First-principles data

Task: estimate the DFT (r2SCAN) result for GeB4O7 (space group P-1).
Answer: bulk modulus 18 GPa

Task: estimate the DFT (r2SCAN) result for orthorhombic Cs2NiO4 (cesium nickel oxide) (space group Pnma, orthorhombic).
Answer: energy of formation -1.0 eV per atom

Q: What does r²SCAN+U, scaled to measurement give for orthorhombic Tl2SrCdF6 (thallium strontium cadmium fluoride) (space group Pmma, orthorhombic)?
A: The energy of Mn²⁺'s emission from r2SCAN+U is 2.11 eV.

Q: What does DFT (r2SCAN) give for the (001) surface of Er4Mg3Si2 (space group P2/m)?
A: The surface energy is 1.0 J/m².

Task: estimate the DFT (r2SCAN) result for tetragonal La3V2N6 (lanthanum vanadium nitride) (space group I4/mmm, tetragonal).
Answer: density 6.58 g/cm³, energy above competing phases -141 meV/atom, cohesive energy 6.06 eV/atom and states at Fermi level 0.25 per eV per atom

Task: estimate the DFT (r2SCAN) result for monoclinic Co3Ir intermetallic (space group P2/c, monoclinic).
Answer: density 12.98 g/cm³, energy above competing phases 53 meV/atom, cohesive energy 5.27 eV/atom and states at Fermi level 0.85 per eV per atom

Task: estimate the hybrid DFT (HSE06) result for tetragonal Ga2CuAsSe2 (space group I-4m2, tetragonal).
Answer: theoretical band gap 0.9 eV

Task: estimate the r²SCAN+rVV10 result for monoclinic RbGaSe2 (rubidium gallium selenide) (space group C2/c, monoclinic).
Answer: bulk modulus 18 GPa

Task: estimate the r²SCANh result for tetragonal AgPH2S (space group P4_2/m, tetragonal).
Answer: theoretical band gap 2.1 eV

Q: What does r²SCAN+rVV10 give for the (11-20) surface of rhombohedral B2SO6 (space group R32, rhombohedral)?
A: The surface energy is 0.1 J/m².

Q: What does r²SCAN+U+rVV10 give for the (001) surface of triclinic TlFeCO6Te (space group P1, triclinic) (remark: may be polar)?
A: The surface energy is 0.3 J/m².

Task: estimate the DFT (r2SCAN) result for orthorhombic BaMo4N6 (barium molybdenum nitride) (space group Pmm2, orthorhombic).
Answer: density 7.33 g/cm³, energy above competing phases -40 meV/atom, cohesive energy 5.59 eV/atom and states at Fermi level 0.15 per eV per atom

Task: estimate the r²SCAN+rVV10 result for the (001) surface of SrPbTe2 (space group I41/amd).
Answer: surface energy 0.4 J/m²

Task: estimate the DFT (r2SCAN) result for the (001) surface of Ba3O2(O2) (space group I4/mmm).
Answer: surface energy 0.3 J/m²

Q: What does r²SCAN+D4 give for 1T'-TaTe2?
A: The energy of formation is -0.4 eV per atom.

Task: estimate the DFT (r2SCAN) result for rhombohedral LiHoTe2 (lithium holmium telluride) (space group R-3m, rhombohedral).
Answer: volume 29 Å³ per atom